DFT results

## Na3YU2Te6 (C2/m)
r²SCAN+rVV10 results
Te 5p electron count per atom (filled states): 4.7
tellurium 5p band centre (filled states only, valence band top at zero): -2.77 eV

## Ca13In14 (No. 12)
r2SCAN results
In 5s electron count per atom (filled states): 1.3
centroid of the occupied In 5s PDOS (EF = 0): -5.40 eV
In 5p electron count per atom (filled states): 2.8
centroid of the occupied In 5p PDOS (EF = 0): -1.90 eV

## Pt2NbGa (P63/mmc)
r2SCAN results
Ga 4p electron count per atom (filled states): 2.4
centroid of the occupied Ga 4p PDOS (EF = 0): -4.41 eV

## Ba2RhCuN (No. 123)
r²SCAN+rVV10 results
N 2p electron count per atom (filled states): 4.2
centroid of the occupied N 2p PDOS (EF = 0): -4.00 eV

## CsAu3Se2 (No. 164)
r²SCAN+rVV10 results
Cs 5p electron count per atom (filled states): 6.0
cesium 5p band centre (filled states only, valence band top at zero): -8.50 eV
Au 5d electron count per atom (filled states): 9.6
gold 5d band centre (filled states only, valence band top at zero): -3.29 eV
Se 4p electron count per atom (filled states): 4.6
selenium 4p band centre (filled states only, valence band top at zero): -3.13 eV

## Rb2SnBr2Cl2 (No. 139)
r²SCAN+rVV10 results
Rb 4p electron count per atom (filled states): 6.0
rubidium 4p band centre (filled states only, valence band top at zero): -11.64 eV
Sn 5s electron count per atom (filled states): 1.9
tin 5s band centre (filled states only, valence band top at zero): -5.76 eV
Sn 5p electron count per atom (filled states): 1.5
Br 4p electron count per atom (filled states): 5.6

## Yb2Cu2Al (No. 71)
r2SCAN results
Al 3p electron count per atom (filled states): 2.5
centroid of the occupied Al 3p PDOS (EF = 0): -2.26 eV

## La2Pd4CuSn3 (No. 115)
r2SCAN results
Cu 3d electron count per atom (filled states): 9.8
centroid of the occupied Cu 3d PDOS (EF = 0): -2.36 eV
Sn 5s electron count per atom (filled states): 1.4
centroid of the occupied Sn 5s PDOS (EF = 0): -7.71 eV
Sn 5p electron count per atom (filled states): 2.8
centroid of the occupied Sn 5p PDOS (EF = 0): -2.71 eV

## BaMnF6 (R-3)
r²SCAN+U results
Ba 5p electron count per atom (filled states): 6.0
barium 5p band centre (filled states only, valence band top at zero): -8.86 eV
Mn 3d electron count per atom (filled states): 4.6
manganese 3d band centre (filled states only, valence band top at zero): -3.23 eV
F 2p electron count per atom (filled states): 5.6
fluorine 2p band centre (filled states only, valence band top at zero): -1.79 eV

## Ti2WFe5B2 (No. 127)
r2SCAN results
Ti 3d electron count per atom (filled states): 2.8
centroid of the occupied Ti 3d PDOS (EF = 0): -2.48 eV
W 5d electron count per atom (filled states): 4.9
centroid of the occupied W 5d PDOS (EF = 0): -3.79 eV
Fe 3d electron count per atom (filled states): 6.9
centroid of the occupied Fe 3d PDOS (EF = 0): -2.32 eV

## YCuBN (No. 129)
r2SCAN results
Y 4d electron count per atom (filled states): 1.7
centroid of the occupied Y 4d PDOS (EF = 0): -3.84 eV
Cu 3d electron count per atom (filled states): 9.6
centroid of the occupied Cu 3d PDOS (EF = 0): -3.79 eV
B 2p electron count per atom (filled states): 2.4
centroid of the occupied B 2p PDOS (EF = 0): -4.47 eV

## Cs2Se4S (No. 2)
r²SCAN+rVV10 results
Cs 5p electron count per atom (filled states): 6.0
cesium 5p band centre (filled states only, valence band top at zero): -8.47 eV
Se 4p electron count per atom (filled states): 4.4
selenium 4p band centre (filled states only, valence band top at zero): -2.56 eV
S 3p electron count per atom (filled states): 4.3
sulfur 3p band centre (filled states only, valence band top at zero): -3.80 eV